Calculated properties

With DFT (PBE), we obtain for a nanosheet of tungsten(IV) sulfide (WS2) (-0.75% biaxial strain in its plane) an ionization energy of 5.69 eV.

Calculations on a nanosheet of HfZrSe4 (hafnium zirconium selenide) (+1% uniaxial strain along a shortest lattice vector) with HSE06 hybrid DFT yield an ionization energy of 5.90 eV.